Calculated properties

Within PBEsol, Si: the Si(001) surface with 6 O added, structure 6d1ec9 is found to have an energy from the start of -7.28 eV.

SiC: 4H-SiC with 1 C and 1 N added, and 2 Si removed, structure f6c727 was studied in PBEsol, where its energy from the start equals -7.16 eV.

SiO2: α-quartz with 2 C and 1 N added, and 2 O removed, in charge state +1, structure 0e5d00 was studied in DFT-r2SCAN, where its energy from the start equals -1.15 eV.

HfO2: polar orthorhombic HfO2 with 1 C and 1 Zr added, and 1 Hf and 2 O removed, in charge state +2, structure af901e was studied in PBEsol, where its energy from the start equals -0.33 eV.